* Hf₄Ag₃AuCu₁₆ in P4̄3m: GGA-PBEsol density of states within about 0.4 eV of the Fermi energy 0.436 states/eV per atom